| Crystal | Space group | Method | Result |
|---|---|---|---|
| Li5 O5 Sb1 | #12 | DFT-r2SCAN | second-order elastic constant C$_{46}$ 10.9 GPa |
| In4 Ir2 Y5 | #55 | DFT-r2SCAN | Y 4d contribution to N(E$_{F}$) in states per eV per Y atom 0.57; Ir 5d contribution to N(E$_{F}$) in states per eV per Ir atom 0.31; In 5s contribution to N(E$_{F}$) in states per eV per In atom 0.034; In 5p contribution to N(E$_{F}$) in states per eV per In atom 0.43 |
| La4 N2 S1 Sb2 | #12 | r2SCAN+rVV10 | average Bader volume per La atom 23.2 Å3; average Bader volume per Sb atom 45.4 Å3; average Bader volume per N atom 17.0 Å3; average Bader volume per S atom 26.7 Å3 |
| Ac1 H1 Li1 Sb1 | #156 | r2SCAN shifted to the HSE06 gap | refractive index extrapolated to infinite wavelength 3.11; high-frequency dielectric constant 9.70; n at 589 nm 3.73; long-wavelength refractive-index anisotropy 0.108; double refraction for 589 nm light 0.167; direct absorption onset at α = 1 μm⁻¹ 2.52 eV |
| Na2YbWO4(PO4) | Ibca | DFT-r2SCAN | V/N 14.1 Å^3/atom |
| Au3 Ta1 Zn2 | #123 | DFT-r2SCAN | V/N 16.2 Å^3/atom |
| Y2Rh3Al | R-3m | DFT-r2SCAN | volume-specific absorption cross-section σ$_{abs}$/V of a small sphere in H₂O (400–700 nm) 13 μm²/μm³; volume-specific absorption cross-section σ$_{abs}$/V of a small sphere in H₂O (700–1350 nm) 4.3 μm²/μm³ |
| Au1 Pt1 Sn4 | #123 | DFT-r2SCAN | Pt 5d orbital occupancy per atom 9.0; DOS-weighted average of E − E$_{F}$ over occupied Pt 5d states -3.99 eV; Au 5d orbital occupancy per atom 9.6; DOS-weighted average of E − E$_{F}$ over occupied Au 5d states -5.53 eV; Sn 5s orbital occupancy per atom 1.6; DOS-weighted average of E − E$_{F}$ over occupied Sn 5s states -7.34 eV |
| Al2 Ba1 Se2 Te2 | #66 | r2SCAN+rVV10 shifted to the HSE06 gap | direct absorption onset at α = 1 μm⁻¹ 3.70 eV; calculated offset of the absorption onset above the band gap 0.81 eV; direct absorption onset at α = 10 μm⁻¹ 3.88 eV; 589 nm absorption coefficient due to k-conserving transitions 0.00 per μm; maximum theoretical PV efficiency for a 0.5-micrometer-thick absorber (direct absorption only) 0.5 % |
| Lu2GeBr2 | R-3m | r2SCAN+rVV10 | principal EFG component V$_{zz}$ at the Lu site 3.26 ×10²¹ V/m²; quadrupole asymmetry parameter for lutetium 0.00; magnitude of C$_{Q}$(Lu) 275 MHz; highest Lu NQR frequency 59.0 MHz; principal EFG component V$_{zz}$ at the Ge site -0.056 ×10²¹ V/m²; quadrupole asymmetry parameter for germanium 0.00 |
| Ag2SiP2 | I-42d | r2SCAN shifted to the HSE06 gap | refractive index perpendicular to the c axis at 589 nm 4.24; refractive index along the c axis at 589 nm 4.18 |
| Si2 Sn1 Zr5 | #140 | DFT-r2SCAN | plasma frequency 2.24 eV; square root of the mean-square Fermi velocity 2.28 ×10⁵ m/s; electrical resistivity times electron MFP 24.0 ×10⁻¹⁶ Ω m²; lowest Drude plasma frequency 2.17 eV; maximum plasma energy ħω_p 2.36 eV; ρλ product along the best axis 20.4 ×10⁻¹⁶ Ω m² |